Calculated properties

Crystal & Space group & System & Functional & Remark & Result \\
\hline
Rh-Al compound RhAl & No. 221 & Li substituting for Al & optB86b-vdW on r²SCAN geometries & not checked against measurements; may not be converged with the cell's size & solution energy (against bulk Li and bulk Al) 0.41 eV \\
α-Al2O3 & R-3c & Ca on Al's site next to F on O's site, charge +1, spin 1/2, about C1 symmetry, nucleus: O with 3 Al at 1.86 to 1.95 Å, 1 O at 2.12 Å and 1 Ca at 2.13 Å, 2.12 Å from the atom with the most spin & HSE06 hybrid DFT & - & isotropic ¹⁷O hyperfine coupling a -69.7 MHz; axial ¹⁷O hyperfine coupling b (A∥ = a + 2b) -71.7 MHz; quadrupole coupling eQVzz/h of ¹⁷O -6.63 MHz; field-gradient asymmetry η 0.25; net spin on the atom (in its Voronoi cell) 0.428 electrons; net s spin on the atom (in its PAW sphere) 0.011 electrons \\
the reaction Si3H8* → SiH3SiH2* + SiH3* on Ni/Si-terminated NiSi(111) precovered with 6.9 Cl per nm² & - & 1.16 nm² cell & r²SCAN+rVV10//rev-vdW-DF2 & not checked against measurements; an adsorbed state may be short-lived & reaction energy (each species adsorbed separately) -0.92 eV \\
zincite (ZnO) & - & Cu–Sn complex (Cu$_\text{Zn}$–Sn$_\text{Zn}$), charge +2, spin 1/2, about C1 symmetry, nucleus: Sn with 4 O at 1.95 to 1.96 Å, part of the defect, 3.49 Å from the atom with the most spin & r²SCAN on HSE06 geometries & rough, as it's sensitive to the k-mesh; the isotropic part lacks core polarization & isotropic ¹¹⁹Sn hyperfine coupling a 32.4 MHz; axial ¹¹⁹Sn hyperfine coupling b (A∥ = a + 2b) -0.78 MHz \\
bimolecular gas-phase abstraction step CH3 + RuCl4 → CH3Cl + RuCl3 & - & - & ωB97X-D3(BJ) & - & Hirshfeld charge on the Ru in the first product 0.49 e; C-Cl distance (new bond in the second product) 1.77 Å; C-Cl Mayer bond order (new bond in the second product) 0.97; Hirshfeld charge on the C in the second product -0.08 e \\
aqueous conversion of [WCl(OH)4(H2O)]⁻ (octahedral, triplet) to [WCl(OH)4]⁻ (trigonal bipyramidal, triplet) & - & atom balance closed with H2O(liq) & ωB97M-V/SMD//B3LYP-D4 with no outer waters & not checked against measurements & standard Gibbs energy change at 25 °C 0.7 kJ/mol \\
amorphous Si3N4 with 4.3 NH2 and 4.3 NH per nm² & - & etch step (*N)3Si(NH2) + HF(g) → (*N)3SiF + NH3(g) (HF replacing NH2, with a neighbouring group of the surface as the proton's relay), at the Si that starts bonded to N at 1.73, N at 1.73, N at 1.79 and N at 1.79 Å, whose 1.73 Å bond breaks, 1.16 nm² cell & r²SCAN+rVV10 & its edge-sharing tetrahedra may be unusually reactive; one patch of a glass that a learned potential made; one site of one small amorphous model; the surface is metastable, as it has a lower form & zero-point correction to the reaction energy (from the separated reactants to the separated products) 0.04 eV \\
first TS of the aqueous Ga(OH)$_{2}$(H$_{2}$O)-PH$_{2}$ + H$_{3}$PO$_{4}$ reaction (Ga-P bond breaking, cluster model of GaP) & - & 6 further explicit waters, etchant at 1 mol/L, a path on which the metal first binds the new group; at this point: Ga-O forms & ωB97M-V/SMD//B3LYP-D4 & - & Ga-P Wiberg bond order (bond to the leaving group) 0.98; intrinsic atomic orbital charge on the central Ga 1.06 e; intrinsic atomic orbital charge on the leaving P -0.19 e; Ga-O Wiberg bond order (forming bond) 0.15 \\
amorphous InZnO_x (In/Zn = 1/2) & - & O atom (neighbours Zn at 1.98 Å (which has 4 O), Zn at 1.99 Å (4 O), Zn at 2.00 Å (4 O), In at 2.08 Å (5 O); 2.38 Å from the defect) at an O vacancy (charge +2; the missing O was bonded to 2 In and 2 Zn; nearest metals In at 2.4 Å, Zn at 2.5 Å, Zn at 2.7 Å, In at 2.8 Å and Zn at 2.9 Å) & HSE06 on r²SCAN geometries & such values missed their lab check; a learned potential made the glass; includes a lasting rearrangement of the glass & quadrupole coupling C_Q of ¹⁷O -3.56 MHz; field-gradient asymmetry η 0.43 \\
AlFI2 adsorbed on Al-terminated D023-ZrAl3(110) & - & - & RPBE//rev-vdW-DF2 & the same calculation in rev-vdW-DF2 missed its lab check on binding energies & harmonic free energy of adsorption at 10 Pa (200 °C) -0.35 eV; harmonic free energy of adsorption at 10 Pa (300 °C) -0.07 eV; harmonic free energy of adsorption at 10 Pa (400 °C) 0.20 eV \\
Si-terminated IrSi(011) slab with Rh substituted at one Si site 1.5 Å below the surface & - & cell edges b₀ < a₀ < c₀ & rev-vdW-DF2 & a whole plane shifted sideways, so it may depend on the slab's size & height of Rh above the clean surface's top atoms -1.56 Å; displacement of Rh from the lattice site 0.41 Å; distance from Rh to the nearest Si 2.40 Å; distance from Rh to the nearest Ir 2.55 Å; Bader charge of Rh -0.14 e; largest displacement of a host atom 0.56 Å \\
formation of [Sn(C$_{2}$H$_{3}$O$_{2}$)$_{2}$(H$_{2}$O)$_{2}$] from [Sn(C$_{2}$H$_{4}$O$_{2}$)(OH)(H$_{2}$O)$_{2}$]⁺ and C$_{2}$H$_{3}$O$_{2}$⁻ in aqueous solution with loss of H$_{2}$O & - & ligand, in any protonation state: acetate & ωB97M-V/SMD//B3LYP-D4 with no outer waters & this method missed its lab check; the method's mean absolute error on like measurements is 9.3 log units & log10 of the binding constant at 25 °C 9.1; standard Gibbs energy of reaction at 25 °C -51.8 kJ/mol \\
surface reaction SiHCl$_{3}$(ad) → SiHCl$_{2}$(ad) + Cl(ad) on the Si termination of C54-TiSi$_{2}$(111) in the presence of 5.9 preadsorbed I atoms per nm² & - & 1.36 nm² surface supercell & r²SCAN+rVV10//rev-vdW-DF2 & not checked against measurements; the surface itself rearranges; an adsorbed state may be short-lived; the layer has a lower arrangement that the search missed & reaction energy (each species adsorbed separately) 0.34 eV \\
freestanding (100)-oriented rutile GeO$_{2}$ (P42/mnm) film 6 cation layers thick & - & 2×2 lateral supercell (A = 51 Å²), top and bottom surfaces each carrying 3 HF & r²SCAN+rVV10 & not checked against measurements; sensitive to the arrangement of H & mean cation Bader charge in cation layer 1 (counted from the face with the higher vacuum level) 2.58 e; mean cation Bader charge in cation layer 2 (counted from the face with the higher vacuum level) 2.59 e; mean cation Bader charge in cation layer 3 (counted from the face with the higher vacuum level) 2.59 e; mean cation Bader charge in cation layer 4 (counted from the face with the higher vacuum level) 2.59 e; mean cation Bader charge in cation layer 5 (counted from the face with the higher vacuum level) 2.59 e; mean cation Bader charge in cation layer 6 (counted from the face with the higher vacuum level) 2.58 e \\
ZrSiO4 & I41/amd & Al on Si's site next to Y on Zr's site, charge -1, spin 1/2, about Cs symmetry, nucleus: Si with 4 O at 1.62 to 1.63 Å, 3.41 Å from the atom with the most spin & r²SCAN on HSE06 geometries & the isotropic part lacks core polarization & isotropic ²⁹Si hyperfine coupling a 1.72 MHz; axial ²⁹Si hyperfine coupling b (A∥ = a + 2b) -0.26 MHz \\
one added water molecule, intact or split into two hydroxyls, in amorphous Ga-Zn oxide (Ga:Zn = 1:1) & - & - & r2SCAN meta-GGA & a learned potential made the glass; not checked against measurements, and a related check on crystals missed & standard deviation over sites beside voids of the energy as two hydroxyls less that as the whole molecule 0.28 eV \\
zirconium boride ZrB$_{2}$ & No. 191 & Na interstitial & optB86b-vdW on r²SCAN geometries & not checked against measurements; may not be converged with the cell's size & solution energy (against bulk Na) 11.39 eV \\
gaseous Ta(OH)4Cl & - & - & ωB97X-D3(BJ) & - & dipole moment 1.00 D \\
bare Cu(111) & - & Al atom (in CH3Al; bonded to C, and to 3 Cu of the surface) of the adsorbed product of the step AlMe2* → AlMe* + Me* (earlier: AlMe3 monomer dissociates at its bond to Me), coverage 1.14 per nm² & r²SCAN on r²SCAN+rVV10 geometries & the product may have lower forms & Bader charge of Al (ground state) 1.74 e; Bader charge of Al (with the core hole, counting its charge) 0.70 e; adsorbate's gain of Bader electrons with the core hole (which overstates the charge transfer) 1.87 \\
zircon-type HfSiO$_{4}$ & - & F–Ti complex (F$_\text{O}$–Ti$_\text{Hf}$), lowest-energy configuration for each charge state & r2SCAN meta-GGA & not checked against measurements & transition level above valence band (+1/0) 2.84 eV; pressure coefficient of the transition level's height above the valence band (+1/0) 28 meV/GPa; pressure coefficient of the transition level's depth below the conduction band (+1/0) -3 meV/GPa \\
wet-chemical step in which aqueous OH⁻ breaks the Si-Cl bond on post-halogen-etch silicon (modeled as the cluster Si(SiH$_{3}$)$_{3}$-Cl) & - & with 1 more explicit water and 1 M etchant, direct path bypassing any adduct & DLPNO-CCSD(T)/CBS//B3LYP-D4 plus ωB97M-V/SMD solvation & this method missed its lab check; with so few waters the separated reactants lie too high, so the etchant seems too reactive & Gibbs energy of the reactant complex relative to the separated reactants (25 °C) 31.3 kJ/mol; Gibbs energy of the product complex relative to the separated reactants (25 °C) -102.7 kJ/mol \\
CH$_{3}$CH(CH$_{2}$)CH$_{3}$* → CH$_{3}$C(CH$_{2}$)CH$_{3}$* + H* on Al/Cu-terminated θ-CuAl$_{2}$(101) & - & - & rev-vdW-DF2 & not checked against measurements & reaction energy (each species adsorbed separately) 0.55 eV \\
indium gallium zinc oxide InGaZnO$_{4}$ & No. 10 & Li–F complex (Li$_\text{Zn}$–F$_\text{i}$), cation-ordered structure, total magnetic moment 1 μB for q = -1 and 0 μB for q = -2 & DD-r²SCAN + one-dimensional multiphonon theory with HSE06 coupling & the pair isn't bound at some charges; such values missed their lab check badly, and real capture can be far faster & direct multiphonon capture cross-section at 300 K (electron capture at charge -1) 2.8e-17 cm² \\
amorphous In-Ga oxide (In:Ga = 1:2) & - & O atom (of a hydroxyl; neighbours Ga at 1.87 Å (which has 5 O), In at 2.18 Å (6 O); H at 0.984 Å; 0.98 Å from the defect) at interstitial H (charge +1; as a hydroxyl; nearest metals Ga at 2.5 Å, Ga at 2.6 Å, In at 2.7 Å, Ga at 2.7 Å and In at 2.9 Å), 1 eV broadening, energy scale calibrated to ZnO's measured peak & LAK with a full core hole on r²SCAN geometries & not checked against measurements; a learned potential made the glass; includes a lasting rearrangement of the glass & peak cross-section of the O K-edge absorption (1st of 4 peaks) 0.72 Mb; peak cross-section of the O K-edge absorption (2nd of 4 peaks) 0.78 Mb; peak cross-section of the O K-edge absorption (3rd of 4 peaks) 1.24 Mb; peak cross-section of the O K-edge absorption (4th of 4 peaks) 0.68 Mb \\
monoclinic HfO$_{2}$ & No. 14 & Ba–F complex (Ba$_\text{Hf}$–F$_\text{O}$), charge 0, spin 1/2, on the O site with 3 Hf at a mean 2.08 Å, about C1 symmetry, nucleus: O with 3 Hf at 2.00 to 2.88 Å, 1 O at 2.04 Å and 1 Ba at 2.45 Å, 2.04 Å from the atom with the most spin & DD-PBE0 on HSE06 geometries & this charge is never the stable one & isotropic ¹⁷O hyperfine coupling a -63.7 MHz; axial ¹⁷O hyperfine coupling b (A∥ = a + 2b) -72.6 MHz; quadrupole coupling eQVzz/h of ¹⁷O -6.35 MHz; net spin on the atom (in its Voronoi cell) 0.429 electrons \\
a-Si:H with 10 at.% H (H$_{12}$Si$_{108}$ model) & - & reaction Si-Si + HCl → Si-Cl + H-Si of one molecule with one Si-Si bond, at the bond with the lowest-energy activated complex found & r²SCAN on r²SCAN+rVV10 geometries & barely checked against measurements; a learned potential made the glass; probably about 0.2 eV too low, to judge by coupled cluster on molecules; the molecule may have easier ways to react; the attacked bond doesn't fully break & activation barrier (from the molecule's lowest state beside the bond) 0.12 eV \\
the reaction C2H5* → C2H4* + H* on Al-terminated Al3Ta(110) precovered with 4.3 C2H5 per nm² & - & 1.4 nm² cell & RPBE//rev-vdW-DF2 & not checked against measurements & reaction energy (each species adsorbed separately) -0.24 eV \\
BN & F-43m & Mg on B's site next to Mg on B's site, charge -1, spin 1/2, about C2v symmetry, nucleus: B with 4 N at 1.51 to 1.58 Å, 2.95 Å from the atom with the most spin, mean of 4 alike & DD-PBE0 on HSE06 geometries & - & isotropic ¹¹B hyperfine coupling a -4.21 MHz; axial ¹¹B hyperfine coupling b (A∥ = a + 2b) 0.62 MHz; quadrupole coupling eQVzz/h of ¹¹B -0.49 MHz; net spin on the atom (in its Voronoi cell) -0.003 electrons \\
HfO2 on Ge(001) & - & added F atom (bonded to 1 Ge at 1.72 Å; 0.9 Å into the amorphous HfO2 from the interface) at a Ge dangling bond (backed by two Ge and one O) with added F (charge 0; 0.2 Å into the amorphous HfO2 from the interface) in a stack & HSE06 ΔSCF & atoms' shifts narrowly missed their lab check; one small model of the interface & core-level F 1s binding energy (from the valence band maximum of Ge, calibrated to one measured line) 684.14 eV \\
aluminum (111) (clean starting surface, added chlorine coverage 3.6 nm⁻²) & - & recoil ejection of AlCl from the surface, kick along the outward normal to the group fragment of 1 Al and 1 Cl as a whole with ligands that it shared with its neighbours, which has 8 Al-Al and 1 Cl-Al bonds to the surface and whose Al lies 3.55 Å below the highest atom, 0.83 nm² cell at 0 K & RPBE on r²SCAN geometries & the same calculation in r2SCAN missed its lab check on differences between elements' cohesive energies & frozen-atom removal energy (to take neutral fragment of 1 Al and 1 Cl far away with every atom frozen) 2.72 eV \\
F-decorated O vacancy near the interface of amorphous Al$_{2}$O$_{3}$ on amorphous SiO$_{2}$ & - & at a depth of 0.5 Å in amorphous SiO$_{2}$ from interface 1 & r2SCAN meta-GGA & one site in one model; shallow levels aren't counted; includes a wider rearrangement of the stack & stable charge with the Fermi level at the VBM of amorphous Al2O3 1 e; stable charge with the Fermi level at the CBM of amorphous Al2O3 -1 e \\
amorphous In-Ga oxide (In:Ga = 1:1) & - & O atom (neighbours Ga at 1.90 Å (which has 4 O), In at 2.11 Å (5 O), In at 2.22 Å (6 O), Ga at 2.34 Å (6 O)), defect-free, quenched sample 6, 1 eV broadening, energy scale calibrated to ZnO's measured peak & r²SCAN with half a core hole & not checked against measurements; a learned potential made the glass & peak cross-section of the O K-edge absorption (1st of 4 peaks) 1.04 Mb; peak cross-section of the O K-edge absorption (2nd of 4 peaks) 0.90 Mb; peak cross-section of the O K-edge absorption (3rd of 4 peaks) 0.96 Mb; peak cross-section of the O K-edge absorption (4th of 4 peaks) 0.50 Mb \\